DFT (PBEsol) predicts that Ni8Li (space group No. 139) has a transverse wave speed c_T in a polycrystalline solid of 3.308 km/s and an elastic Debye temperature θ_D of 503.4 K.
DFT (r2SCAN) gives ZrNiSi3 (space group Cmmm) a formation energy of -0.63 eV/atom.
MS2 gives TaNiGa2 (space group No. 123) a cell volume per atom of 14.0 Å^3/atom.
MACE-MPA-0 (machine-learned potential) gives CoIn2Ni9 (space group No. 123) a G_H of 76.99 GPa, a Young's modulus (Voigt–Reuss–Hill average) of 200.3 GPa, a stiffness matrix element C11 of 242.2 GPa, a stiffness matrix element C12 of 129.4 GPa, a stiffness matrix element C13 of 137.3 GPa and a stiffness matrix element C33 of 218.1 GPa.
GW (G0W0 from PBE) predicts that TaNbO5 (space group No. 6) has a calculated lowest direct band-gap energy E_dir of 3.662 eV.
MS0 gives Ir5Zn3 (space group No. 65) a cell volume per atom of 13.7 Å^3/atom.
PET-MAD-S 1.6 (machine-learned potential) gives KLiCrO4 (space group No. 82) ((001) in-plane biaxial strain of +2%, no out-of-plane cell relaxation) an energy relative to the unstrained structure of 2.911 meV/atom and a half-trace of the in-plane stress tensor (compression negative) of 1.288 GPa.
DFT (r2SCAN) gives ordered Cd0.25Zn0.75S0.75Se0.25 (space group No. 160) a formation energy of -0.63 eV/atom.
OFR2 predicts that In5GaAs2Sb4 (space group No. 6) (+0.5% [010] uniaxial strain) (remark: doubtful) has an average DOS within approximately ±0.4 eV of the Fermi level of 0.487 states/eV per atom.
SCAN+rVV10 predicts that IrTl2SbO8 (space group Cmmm) has a total magnetic moment per atom of 0.15 Bohr magnetons per atom.
SevenNet-l3i5 (machine-learned potential) gives Hf4TiAl3 (space group Fmmm) a K_0 of 118 GPa.
rev-vdW-DF2 predicts that Mn2SnPb3 (space group No. 42) ((001) plane strained biaxially by +2.4%) has an average DOS within approximately ±0.2 eV of the Fermi level of 0.828 states/eV per atom, a spin polarization near the Fermi level of -23.87 % and a max. atomic spin moment m_s of 3.030 Bohr magnetons.
DFT (PBEsol) predicts that Zr7PtSi8 (space group No. 8) has a cell volume per atom of 17.1 Å^3/atom.
DFT (r2SCAN) predicts that tetragonal Nb5Ge3 ((100) in-plane biaxial strain of +1%, no out-of-plane cell relaxation) has an average DOS within approximately ±0.4 eV of the Fermi level of 0.424 states/eV per atom, an energy relative to the unstrained structure of 4.749 meV/atom and a half-trace of the in-plane stress tensor (compression negative) of 4.399 GPa.
hybrid DFT (HSE06) predicts that Zn2LaSi2 (space group No. 123) has an average DOS within approximately ±0.2 eV of the Fermi level of 0.232 states/eV per atom.
PET-MAD-S 1.6+D3(BJ) (machine-learned potential) predicts that ordered Rb1.5K0.5CuP (space group No. 6) has a cell volume per atom of 27.6 Å^3/atom.